Computed values

compound & system & theory & remark & equilibrium trap charge state with E$_{F}$ at E$_{v}$ of a-Hf$_{0.5}$Zr$_{0.5}$O$_{2}$ [e] & stable charge state at the CBM of amorphous Hf$_{0.5}$Zr$_{0.5}$O$_{2}$ [e] \\
\hline
O_i point defect near the interface of a-Hf$_{0.5}$Zr$_{0.5}$O$_{2}$ on a-SiO$_{2}$ & z = 5.8 Å into a-Hf$_{0.5}$Zr$_{0.5}$O$_{2}$ (z = 0 at interface 2), nearest bonded atoms 2 O at q = +2, 1 Hf and 2 Zr at q = -2 & HSE & one site in one model; shallow levels aren't counted; the defect moves or rebonds away from this site; its depth differs with its charge & 2 & -2 \\